First-principles data

At the DFT-r2SCAN level, Hf on Si's site next to interstitial Na in α-quartz SiO2 [P3221] (net spin 1 μB at charge 0 and 0 μB at charge -1) (remark: one charge is never the lowest (negative U); one vibration describes it poorly; such values missed their lab check) shows a dimensionless Huang–Rhys coupling constant S for the defect relaxing in charge state 0 from its charge -1 geometry of 72, an effective harmonic phonon energy of the q = 0 potential energy curve in the 0/-1 configuration coordinate diagram of 36 meV, an effective harmonic phonon energy of the q = -1 potential energy curve in the 0/-1 configuration coordinate diagram of 31 meV and a PL FWHM (0 K, hole capture, initial charge -1) of 0.51 eV.
According to DD-r²SCAN, Zn on Ga's site next to a vacancy of Ga in zinc-blende GaAs [F-43m] (net spin 2 μB at charge 0 and 1 μB at charge -1) (remark: the same atoms are lower as another defect; it has rearranged away from the named sites; one vibration describes it poorly; from an extrapolated curve; such values missed their lab check) has a dimensionless Huang–Rhys coupling constant S for the defect relaxing in charge state 0 from its charge -1 geometry of 32.
According to DFT-HSE06, a nearest-neighbor H<sub>i</sub>–As<sub>Si</sub> pair in 4H-SiC (hexagonal Si site, spin moment 0 μB in charge state +2 and 1 μB in charge state +1, metastable in charge state +1) (remark: one charge is never the lowest (negative U); the pair isn't bound at some charges; one vibration describes it poorly; such values missed their lab check) has a dimensionless Huang–Rhys coupling constant S for the defect relaxing in charge state +2 from its charge +1 geometry of 18, an effective harmonic phonon energy of the q = +2 potential energy curve in the +2/+1 configuration coordinate diagram of 148 meV and an effective harmonic phonon energy of the q = +1 potential energy curve in the +2/+1 configuration coordinate diagram of 76 meV.
At the DFT-r2SCAN level, Ta on Hf's site next to interstitial H in monoclinic HfO2 [P21/c] (net spin 1 μB at charge +1 and 0 μB at charge 0, in a metastable form at charge +1) (remark: one charge is never the lowest (negative U); one vibration describes it poorly; from an extrapolated curve; such values missed their lab check) shows a dimensionless Huang–Rhys coupling constant S for the defect relaxing in charge state 0 from its charge +1 geometry of 48.
According to DD-r²SCAN, a nearest-neighbor Va<sub>O</sub>–N<sub>O</sub> pair in corundum (Al<sub>2</sub>O<sub>3</sub>) (spin-polarized, total moment 0 μB at charge state +3 and 1 μB at charge state +2, not the lowest-energy structure but a metastable one at charge state +2) (remark: it has rearranged away from the named sites; a lower electronic state was found; one vibration describes it poorly; such values missed their lab check) has a dimensionless Huang–Rhys coupling constant S for the defect relaxing in charge state +3 from its charge +2 geometry of 64, an effective harmonic phonon energy of the q = +3 potential energy curve in the +3/+2 configuration coordinate diagram of 46 meV, a dimensionless Huang–Rhys coupling constant S for the defect relaxing in charge state +2 from its charge +3 geometry of 85 and an effective harmonic phonon energy of the q = +2 potential energy curve in the +3/+2 configuration coordinate diagram of 56 meV.
At the DD-r²SCAN level, the point defect Ge<sub>Si</sub> in sinoite (Si<sub>2</sub>N<sub>2</sub>O) (μ<sub>tot</sub>(q = -1) = 1 μB, μ<sub>tot</sub>(q = -2) = 0 μB) (remark: one charge is never the lowest (negative U); it has rearranged away from the named sites; the same atoms are lower as another defect; one vibration describes it poorly; such values missed their lab check) shows a dimensionless Huang–Rhys coupling constant S for the defect relaxing in charge state -1 from its charge -2 geometry of 65, an effective harmonic phonon energy of the q = -1 potential energy curve in the -1/-2 configuration coordinate diagram of 33 meV, a dimensionless Huang–Rhys coupling constant S for the defect relaxing in charge state -2 from its charge -1 geometry of 77, an effective harmonic phonon energy of the q = -2 potential energy curve in the -1/-2 configuration coordinate diagram of 26 meV and a PL FWHM (0 K, hole capture, initial charge -2) of 0.52 eV.
At the HISS level, Al on Si's site next to N on Si's site in diamond cubic Si [Fd-3m] (net spin 0 μB at charge 0 and 1 μB at charge -1) (remark: one vibration describes it poorly; such values missed their lab check) shows a dimensionless Huang–Rhys coupling constant S for the defect relaxing in charge state 0 from its charge -1 geometry of 17, an effective harmonic phonon energy of the q = 0 potential energy curve in the 0/-1 configuration coordinate diagram of 45 meV, a dimensionless Huang–Rhys coupling constant S for the defect relaxing in charge state -1 from its charge 0 geometry of 17, an effective harmonic phonon energy of the q = -1 potential energy curve in the 0/-1 configuration coordinate diagram of 22 meV and a PL FWHM (0 K, hole capture, initial charge -1) of 0.09 eV.